Calculated properties

Crystal; Symmetry; System; Method; Remark; Result
reaction Ru(CO)4* → Ru(CO)3* + CO* on Ru/Si-terminated CsCl-type RuSi(110) precovered with 6.2 CH3 per nm²; -; 0.97 nm² cell; r2SCAN+rVV10//rev-vdW-DF2; "the same calculation in rev-vdW-DF2 missed its lab check on clean surfaces' barriers; the surface itself rearranges; an adsorbed state may be short-lived; the layer rearranges into a higher form than its reference, and a lower one may exist; no saddle, as the path falls straight to the products; the top lies below the separated reactants or products"; peak energy of the proposed reaction pathway with respect to the adsorbed reactant -0.23 eV
the reactant complex of the gas-phase protolysis Mo(CH3O)Cl3 + CH3OH → Mo(CH3O)2Cl2 + HCl; -; triplet; ωB97M-V//ωB97X-D3(BJ); not checked against measurements; 298 K enthalpy referenced to the isolated reactants -91.6 kJ mol⁻¹
6-atom Pd cluster on hydroxylated monoclinic HfO2(-111), with 2.3 terminal OH and 2.3 bridging OH per nm²; -; unreacted with the surface; rev-vdW-DF2; the same calculation in r2SCAN+rVV10 missed its lab check; energy of the non-flat (heaped or upright) geometry referenced to the flat-lying geometry -1.37 eV
gaseous WF5(NHtBu); -; name: (tert-butylamido)pentafluorotungsten; binary-encounter-Bethe (BEB) theory on G0W0 levels//ωB97X-D3(BJ); not checked against measurements; "total electron-impact ionization cross section at 12 eV 0.108 Å²; total electron-impact ionization cross section at 15 eV 0.976 Å²; total electron-impact ionization cross section at 20 eV 5.11 Å²; total electron-impact ionization cross section at 30 eV 12.5 Å²; total electron-impact ionization cross section at 50 eV 19.6 Å²; total electron-impact ionization cross section at 70 eV 22.1 Å²"
amorphous In-Ga-Zn oxide (In:Ga:Zn = 2:3:1); -; "O atom (bonded to 2 In and 2 Ga; 3.56 Å from the defect) at interstitial H (charge -1; as H on metal; nearest metals Ga at 1.7 Å, In at 1.9 Å, Ga at 2.8 Å, Ga at 3.0 Å and Ga at 3.0 Å)"; HSE06 on r2SCAN geometries; "such values missed their lab check; a learned potential made the glass; usually not the lowest form at this charge"; nuclear quadrupole coupling constant C_Q of ¹⁷O 3.34 MHz
dangling bond of Ge3≡Ge• type near the Ge(001)/SiO2 interface; -; 0.7 Å into the Ge from interface 1; HSE06; "one site in one model; this method failed its lab check on Si and SiC"; defect effective U parameter centered on charge state 0 0.38 eV
extra Mo atom in borophosphosilicate glass with 3 B and 2 P per 14 Si; -; mean over cells' lowest sites; r²SCAN; "not checked against measurements; the glass is a bond-switching model"; "trap level E_t − E_v (2+/3+) 0.20 eV; trap level E_t − E_v (1+/2+) 2.30 eV; trap level E_t − E_v (0/1+) 2.38 eV"
Ta; P42/mnm; interstitial S, most stable site, S next to 7 Ta; r²SCAN; -; "nearest S–Ta separation 2.23 Å; distance between the S atom and the closest Ta site of the perfect lattice 1.65 Å"
the reaction (Cp)* → cyclo[CCHCHCHCH]* + H* on Ni-terminated δ-Ni2Si(100) (axes b < a < c) precovered with 15.3 Si per nm²; -; 1.05 nm² cell; harmonic transition-state theory on r2SCAN+rVV10//rev-vdW-DF2; "the same calculation in rev-vdW-DF2 missed its lab check on clean surfaces' barriers; the surface itself rearranges; the barrier may be too high, as the path starts above the reactants' lowest state"; "log10 k_fwd (s⁻¹) at 200 °C 1.0; log10 k_fwd (s⁻¹) at 300 °C 3.3; log10 k_fwd (s⁻¹) at 400 °C 5.0"
the aqueous cleavage of the Si-O bond of Si(OSiH3)(OH)2-OSiH3 (a cluster model of SiO2) by F⁻; -; 6 further explicit waters, etchant at 1 mol/L, associative path; LC-ωPBE-D3(BJ)/SMD//B3LYP-D4; this method missed its lab check; "Gibbs free energy of activation ΔG‡ at 25 °C for the greatest climb from the reactants or any previously reached minimum 68.0 kJ mol⁻¹; decadic logarithm of the Eyring–Polanyi rate per bond in s⁻¹ at 25 °C with etchant at 1 mol dm⁻³ 0.9"
GaSb (gallium antimonide); #216; Zn interstitial at the Ga-core 90° Shockley partial dislocation, Burgers vector 1/6⟨112⟩, line along ⟨110⟩, glide plane (111), core structure: glide set, with the double-period reconstruction, one defect per 17.3 Å of line; HSE06 on r2SCAN geometries; "not checked against measurements; an electronic state is unsure"; "stable q (core site, E_F − E_V = E_g/2) 0.00 e; thermodynamically stable defect charge state in bulk, midgap Fermi level 0.00 e; Fermi level above the bulk VBM at which the defect at the core changes between charge states +2 and 0 0.33 eV; charge transition level ε(+2/0) in the bulk, relative to the VBM 0.02 eV"
4H polytype of SiC (P6₃mc) with lead substituted for 6.25% of its carbon atoms (3.0×10²¹ dopants per cm³); -; periodic array of neutral dopants, site beside 4 Si (hexagonal), at the undoped r2SCAN lattice, site symmetry 3m, no spin-orbit coupling; TASK on r2SCAN geometries; "not checked against measurements; the structure may be peculiar to so small a cell; another form is close in energy, and other methods may prefer it; the doped cell is a semimetal"; "computed mean energy of the lowest Pb p level in the gap (above the valence band edge) 1.33 eV; computed bottom of the lowest Pb p level in the gap (above the valence band edge) 0.94 eV; computed top of the lowest Pb p level in the gap (above the valence band edge) 1.70 eV; filling of the lowest Pb p level in the gap 100 %; share on Pb of the lowest Pb p level in the gap 34 %"
α-aluminium oxide; -; defect pair of a N dopant on an O site and a Mg dopant on an Al site (N_O–Mg_Al), charge -1, spin 1/2, about C1 symmetry, nucleus: O with 3 Al at 1.82 to 1.92 Å and 1 Mg at 1.97 Å, 2.88 Å from the atom with the most spin; r2SCAN on HSE06 geometries; in a test radical the isotropic part was over 25% off the all-electron value; "isotropic ¹⁷O hyperfine constant A_iso -9.90 MHz; electron–nuclear dipolar coupling constant T for ¹⁷O (A∥ = A_iso + 2T) -3.97 MHz"
N diffusion along the coherent interface of Rh(111) with Ru(0001); -; matched at 1:1 surface cells, rotated by 0°, Ru strained by -0.6% and -0.6%; PBEsol; "the same calculation in r2SCAN missed its lab check; an idealized interface"; ΔE for moving the solute from its most stable bulk Rh site to the segregation site (negative = downhill) -0.11 eV
gas-phase dissociative ionization e⁻ + MoCl3(NCMe) → MoCl2(NCMe)⁺ (rearranged) + Cl + 2 e⁻; -; NCMe: acetonitrile; CCSD(T)//ωB97X-D3(BJ); not checked against measurements; reaction threshold energy from thermochemistry at 0 K 10.53 eV
H-terminated Ge(100)-(2×1), one H per dimer atom, after substituting Br for 1.6 H per nm²; -; 1.28 nm² cell; r2SCAN+rVV10; from a provisional projection; "mean Br-Ge ICOHP for added Br bonded to 1 Ge -5.49 eV; mean ICOBI per Br–Ge bond, added Br with 1 Ge neighbors 0.88"